First-principles data

We ran detailed balance with unit sticking on rev-vdW-DF2 on SiCl4 on (131)-oriented C54 TiSi2 with a mixed Si/Ti terminating layer (crystal axes chosen so that a < b < c) (remark: this method missed its lab check on binding energies) and found that its log10 of the rate constant for desorption in s⁻¹ at 200 °C is 7.9, its log10 of the rate constant for desorption in s⁻¹ at 300 °C is 9.2 and its log10 of the rate constant for desorption in s⁻¹ at 400 °C is 10.1.
We ran detailed balance with unit sticking on optB88-vdW//rev-vdW-DF2 on W(110) with adsorbed BH2OH (remark: the same calculation in rev-vdW-DF2 missed its lab check on binding energies) and found that its log10 of the rate constant for desorption in s⁻¹ at 200 °C is -5.2, its log10 of the rate constant for desorption in s⁻¹ at 300 °C is -1.2 and its log10 of the rate constant for desorption in s⁻¹ at 400 °C is 1.6.
We ran detailed balance with unit sticking on rev-vdW-DF2 on CO2* on Al/Ni-terminated NiAl(110) (remark: this method missed its lab check on binding energies) and found that its log10 of the rate constant for desorption in s⁻¹ at 200 °C is 9.1, its log10 of the rate constant for desorption in s⁻¹ at 300 °C is 10.3 and its log10 of the rate constant for desorption in s⁻¹ at 400 °C is 11.2.
When AlHCl2 adsorbed on Ni(111) is calculated with detailed balance with unit sticking on RPBE//rev-vdW-DF2 (remark: the same calculation in rev-vdW-DF2 missed its lab check on binding energies; some starts fell apart, so it may be short-lived), the log10 of the rate constant for desorption in s⁻¹ at 200 °C is 10.1, the log10 of the rate constant for desorption in s⁻¹ at 300 °C is 11.1 and the log10 of the rate constant for desorption in s⁻¹ at 400 °C is 11.8.
We ran detailed balance with unit sticking on r2SCAN+rVV10//rev-vdW-DF2 on Al(N(CH3)2)3 adspecies on the (110) surface of Al/Ir-terminated IrAl (remark: the same calculation in rev-vdW-DF2 missed its lab check on binding energies) and found that its log10 of the rate constant for desorption in s⁻¹ at 200 °C is -13.9, its log10 of the rate constant for desorption in s⁻¹ at 300 °C is -8.1 and its log10 of the rate constant for desorption in s⁻¹ at 400 °C is -4.1.
We ran detailed balance with unit sticking on optB88-vdW//rev-vdW-DF2 on cyclo[CH(SiH3)CHCHCHCH] adsorbed on Si-terminated tetragonal MoSi2(112) (remark: the same calculation in rev-vdW-DF2 missed its lab check on binding energies) and found that its log10 of the rate constant for desorption in s⁻¹ at 200 °C is 0.5, its log10 of the rate constant for desorption in s⁻¹ at 300 °C is 3.6 and its log10 of the rate constant for desorption in s⁻¹ at 400 °C is 5.7.
We ran detailed balance with unit sticking on r2SCAN+rVV10//rev-vdW-DF2 on adsorbed SiFI3 on Si-terminated CoSi2(111) (remark: the same calculation in rev-vdW-DF2 missed its lab check on binding energies) and found that its log10 of the rate constant for desorption in s⁻¹ at 200 °C is 11.0, its log10 of the rate constant for desorption in s⁻¹ at 300 °C is 12.0 and its log10 of the rate constant for desorption in s⁻¹ at 400 °C is 12.7.
We ran detailed balance with unit sticking on rev-vdW-DF2 on the Si2Cl6/TiSi(210) adsorption system (Si-terminated surface, crystal axes chosen so that b < c < a) (remark: this method missed its lab check on binding energies) and found that its log10 of the rate constant for desorption in s⁻¹ at 200 °C is 7.4, its log10 of the rate constant for desorption in s⁻¹ at 300 °C is 9.1 and its log10 of the rate constant for desorption in s⁻¹ at 400 °C is 10.2.
When MeCpH adsorbed on Al/Sc-terminated Al3Sc(111) (MeCpH: 1-methylcyclopentadiene) is calculated with detailed balance with unit sticking on rev-vdW-DF2 (remark: this method missed its lab check on binding energies), the log10 of the rate constant for desorption in s⁻¹ at 200 °C is 5.2, the log10 of the rate constant for desorption in s⁻¹ at 300 °C is 7.4 and the log10 of the rate constant for desorption in s⁻¹ at 400 °C is 8.9.
When AlH2(acac) adsorbed on Al-terminated RuAl(100) (acac: acetylacetonate) is calculated with detailed balance with unit sticking on r2SCAN+rVV10//rev-vdW-DF2 (remark: the same calculation in rev-vdW-DF2 missed its lab check on binding energies), the log10 of the rate constant for desorption in s⁻¹ at 200 °C is -11.8, the log10 of the rate constant for desorption in s⁻¹ at 300 °C is -6.1 and the log10 of the rate constant for desorption in s⁻¹ at 400 °C is -2.2.
When Ru(10-11) with adsorbed NO is calculated with detailed balance with unit sticking on r2SCAN+rVV10//rev-vdW-DF2 (remark: the same calculation in rev-vdW-DF2 missed its lab check on binding energies), the log10 of the rate constant for desorption in s⁻¹ at 200 °C is -16.2, the log10 of the rate constant for desorption in s⁻¹ at 300 °C is -10.4 and the log10 of the rate constant for desorption in s⁻¹ at 400 °C is -6.3.
We ran detailed balance with unit sticking on RPBE//rev-vdW-DF2 on Cu(111) with adsorbed CuF (remark: the same calculation in rev-vdW-DF2 missed its lab check on binding energies) and found that its log10 of the rate constant for desorption in s⁻¹ at 200 °C is -2.6, its log10 of the rate constant for desorption in s⁻¹ at 300 °C is 0.5 and its log10 of the rate constant for desorption in s⁻¹ at 400 °C is 2.7.
We ran detailed balance with unit sticking on r2SCAN+rVV10//rev-vdW-DF2 on CH2C(NH2)NH2* on Ni/Si-terminated NiSi(111) (remark: the same calculation in rev-vdW-DF2 missed its lab check on binding energies) and found that its log10 of the rate constant for desorption in s⁻¹ at 200 °C is -8.4, its log10 of the rate constant for desorption in s⁻¹ at 300 °C is -3.7 and its log10 of the rate constant for desorption in s⁻¹ at 400 °C is -0.5.
We ran detailed balance with unit sticking on r2SCAN+rVV10//rev-vdW-DF2 on Al(CH3CH(CH2)CH3)I2 adsorbate on Al3Ti(110) with Al termination (remark: the same calculation in rev-vdW-DF2 missed its lab check on binding energies; an adsorbate has partly split; some starts fell apart, so it may be short-lived) and found that its log10 of the rate constant for desorption in s⁻¹ at 200 °C is -4.7, its log10 of the rate constant for desorption in s⁻¹ at 300 °C is -0.8 and its log10 of the rate constant for desorption in s⁻¹ at 400 °C is 2.0.
We ran detailed balance with unit sticking on optB88-vdW//rev-vdW-DF2 on SiHI3/RuSi(110) (CsCl-type, Ru/Si-terminated) (remark: the same calculation in rev-vdW-DF2 missed its lab check on binding energies) and found that its log10 of the rate constant for desorption in s⁻¹ at 200 °C is 6.0, its log10 of the rate constant for desorption in s⁻¹ at 300 °C is 7.9 and its log10 of the rate constant for desorption in s⁻¹ at 400 °C is 9.2.
We ran detailed balance with unit sticking on rev-vdW-DF2 on c-CH2CH2CH2CH2CH2/Co(0001) (remark: this method missed its lab check on binding energies) and found that its log10 of the rate constant for desorption in s⁻¹ at 200 °C is 10.5, its log10 of the rate constant for desorption in s⁻¹ at 300 °C is 11.4 and its log10 of the rate constant for desorption in s⁻¹ at 400 °C is 12.0.
We ran detailed balance with unit sticking on r2SCAN+rVV10//rev-vdW-DF2 on adsorbed SiHBr3 on Si-terminated Mo3Si(110) (remark: the same calculation in rev-vdW-DF2 missed its lab check on binding energies; some starts fell apart, so it may be short-lived) and found that its log10 of the rate constant for desorption in s⁻¹ at 200 °C is 10.5, its log10 of the rate constant for desorption in s⁻¹ at 300 °C is 11.5 and its log10 of the rate constant for desorption in s⁻¹ at 400 °C is 12.2.
We ran detailed balance with unit sticking on optB88-vdW//rev-vdW-DF2 on CH3CH2CHCH2* on Si-terminated PtSi(011) (setting with b < a < c) (remark: the same calculation in rev-vdW-DF2 missed its lab check on binding energies) and found that its log10 of the rate constant for desorption in s⁻¹ at 200 °C is -0.6, its log10 of the rate constant for desorption in s⁻¹ at 300 °C is 2.7 and its log10 of the rate constant for desorption in s⁻¹ at 400 °C is 4.9.
We ran detailed balance with unit sticking on rev-vdW-DF2 on Ta((CH3)3CN)(N(CH3)2)3 adsorbed on Si-terminated TaSi2(10-12) (remark: this method missed its lab check on binding energies) and found that its log10 of the rate constant for desorption in s⁻¹ at 200 °C is -0.9, its log10 of the rate constant for desorption in s⁻¹ at 300 °C is 3.1 and its log10 of the rate constant for desorption in s⁻¹ at 400 °C is 5.9.
When adsorbed AlH2Cl on Al-terminated θ-CuAl2(001) is calculated with detailed balance with unit sticking on RPBE//rev-vdW-DF2 (remark: the same calculation in rev-vdW-DF2 missed its lab check on binding energies), the log10 of the rate constant for desorption in s⁻¹ at 200 °C is 3.8, the log10 of the rate constant for desorption in s⁻¹ at 300 °C is 6.1 and the log10 of the rate constant for desorption in s⁻¹ at 400 °C is 7.6.
When Rh(111) with adsorbed Al(CH3)Cl2 is calculated with detailed balance with unit sticking on optB88-vdW//rev-vdW-DF2 (remark: the same calculation in rev-vdW-DF2 missed its lab check on binding energies), the log10 of the rate constant for desorption in s⁻¹ at 200 °C is -4.2, the log10 of the rate constant for desorption in s⁻¹ at 300 °C is -0.5 and the log10 of the rate constant for desorption in s⁻¹ at 400 °C is 2.0.
When adsorbed Si3H8 on Si-terminated NiSi2(111) is calculated with detailed balance with unit sticking on rev-vdW-DF2 (remark: this method missed its lab check on binding energies), the log10 of the rate constant for desorption in s⁻¹ at 200 °C is 11.4, the log10 of the rate constant for desorption in s⁻¹ at 300 °C is 12.2 and the log10 of the rate constant for desorption in s⁻¹ at 400 °C is 12.8.
When SiH4 adsorbed on the (010) surface of ScSi with mixed Sc/Si termination (lattice parameters c < a < b) is calculated with detailed balance with unit sticking on r2SCAN+rVV10//rev-vdW-DF2 (remark: the same calculation in rev-vdW-DF2 missed its lab check on binding energies), the log10 of the rate constant for desorption in s⁻¹ at 200 °C is 3.1, the log10 of the rate constant for desorption in s⁻¹ at 300 °C is 5.2 and the log10 of the rate constant for desorption in s⁻¹ at 400 °C is 6.7.
We ran detailed balance with unit sticking on optB88-vdW//rev-vdW-DF2 on adsorbed HF on Si-terminated NbSi2(10-12) (remark: the same calculation in rev-vdW-DF2 missed its lab check on binding energies) and found that its log10 of the rate constant for desorption in s⁻¹ at 200 °C is 11.7, its log10 of the rate constant for desorption in s⁻¹ at 300 °C is 12.0 and its log10 of the rate constant for desorption in s⁻¹ at 400 °C is 12.2.